| Compound | Symmetry | System | Theory | Remark | Result |
|---|---|---|---|---|---|
| Pb2ZrNbO6 | R3m | - | DFT-r2SCAN | - | unit-cell parameter a 5.813 Å; unit cell dimension c 14.43 Å; theoretical density 8.192 g/cm3; ⟨dNN⟩ 2.133 Å |
| Cs2F4V | I4/mmm | - | SCAN+rVV10 | - | magnetic moment per atom 0.00 μB/atom |
| RuTa2W2 | P-1 | - | DFT (LDA) | - | near-Fermi-level density of states (DOS, window half-width ≈ 0.4 eV) 0.731 states/eV per atom |
| AgInSTe | I212121 | - | PET-MAD-S 1.6 (machine-learned potential) | without LO-TO splitting | highest phonon wavenumber at q = 0 (without LO–TO splitting) 287 1/cm |
| AcHgIO6 | P312 | +1% (10-10) biaxial strain | r²SCAN+rVV10 | - | total energy per atom referenced to zero strain 1.090 meV/atom; direction-averaged in-plane stress σip (positive for tension) 1.122 GPa |
| B2IrMn2 | Cmmm | - | DFT-r2SCAN | without LO-TO splitting | highest phonon wavenumber at q = 0 (without LO–TO splitting) 773 1/cm |
| NbTa2W3 | Amm2 | - | PET-MAD-S 1.6 (machine-learned potential) | - | formation energy from the elements -0.06 eV per atom |
| OScY3 | Pm-3m | - | WC | - | bulk modulus B 73 GPa |
| GeMn2Pd | P4/mmm | - | DFT-HSE06 | - | near-Fermi-level density of states (DOS, window half-width ≈ 0.2 eV) 0.301 states/eV per atom; degree of spin polarisation around EF -3.97 %; largest local magnetic moment (spin contribution) 4.342 Bohr magnetons |
| AgH2N | P-421m | - | HSEsol | - | calculated smallest valence-to-conduction band gap at the same k-point 1.244 eV |
| chi-Co3W | - | +1.5% (10-10) biaxial strain | optB88-vdW | - | near-Fermi-level density of states (DOS, window half-width ≈ 0.2 eV) 0.775 states/eV per atom; degree of spin polarisation around EF -8.05 %; largest local magnetic moment (spin contribution) 0.382 Bohr magnetons |
| Al2NP | Pmn21 | +1.5% biaxial strain in the (001) plane | evGW0@r²SCAN | - | calculated band-gap energy 1.56 eV |
| Mg4MnSe2Te3 | Imm2 | with the lattice vectors of Cd4MnSe2Te3 | vdW-DF2 | - | largest local magnetic moment (spin contribution) 4.249 Bohr magnetons |
| TlBiTe2 | R3m | - | DFT (LDA) | - | lowest Γ-point phonon frequency excluding acoustic modes (imaginary reported as negative) 46.49 1/cm |
| Ta2W | P4/nmm | - | DFT-HSE06 | - | calculated band-gap energy 0.00 eV |
| ordered Sr0.5Ca0.5Br | R-3m | uniaxially strained by +3% along [1-100], zero transverse strain | DFT-PBEsol | - | near-Fermi-level density of states (DOS, window half-width ≈ 0.2 eV) 0.614 states/eV per atom; average vF 3.336 10⁵ m/s; total energy per atom referenced to zero strain 2.194 meV/atom; uniaxial stress (tension positive) 0.585 GPa |
| CuInSSe | I212121 | uniaxially strained by -0.75% along [001] | DFT-PBEsol | - | V/N 22.3 Å3/atom |
| GePb | Imm2 | - | DFT-PBEsol | - | near-Fermi-level density of states (DOS, window half-width ≈ 0.2 eV) 0.163 states/eV per atom |
| Co2P2Zr | I4/mmm | - | BLYP | - | near-Fermi-level density of states (DOS, window half-width ≈ 0.2 eV) 0.455 states/eV per atom; degree of spin polarisation around EF -8.95 %; largest local magnetic moment (spin contribution) 0.565 Bohr magnetons |
| AuCu2In | I-4m2 | - | LAK | doubtful: it includes the strain energy of another functional's geometry | formation energy from the elements -0.01 eV per atom |
| Au3Ni2Ti3 | P-62m | - | MACE-MPA-0 (machine-learned potential) | without LO-TO splitting | highest phonon wavenumber at q = 0 (without LO–TO splitting) 212 1/cm |
| Be3Se5TeZn3 | Cm | - | DFT-r2SCAN | - | formation energy from the elements -0.76 eV per atom |
| ordered PbGe0.5Si0.5O4 | C2/m | - | r²SCAN+rVV10 | - | formation energy from the elements -1.57 eV per atom |
| Co2Ir2Rh | Cmcm | - | HISS | doubtful: the cell isn't fully relaxed | V/N 13.7 Å3/atom |